DFT results

| formula | symmetry | theory | highest spin magnetic moment among all atomic sites [μ_B] |
|---|---|---|---|
| Rb2MnFeC6N6 | Fm-3m | vdW-DF-cx | 4.406 |